First-principles data

According to r2SCAN ΔSCF, an O atom (of a hydroxyl; neighbours Zn at 2.00 Å (which has 4 O), Ga at 2.17 Å (5 O), In at 2.17 Å (5 O); H at 0.977 Å; 0.98 Å from the defect) at interstitial H (charge -1; as a hydroxyl; nearest metals Zn at 2.3 Å, In at 2.6 Å, In at 2.7 Å, In at 2.8 Å and Ga at 2.9 Å) in low-density a-InGaZnO4 model with ρ = 4.75 g·cm⁻³ (remark: a learned potential made the glass; metals trap two of the electrons, and in HSE06 such forms are almost never as stable as charge +1; includes a lasting rearrangement of the glass; without the cell's charged background, about 0.2 eV higher per unit of positive charge) has a ΔE_B(O 1s) with respect to the pristine-film O average of 1.29 eV.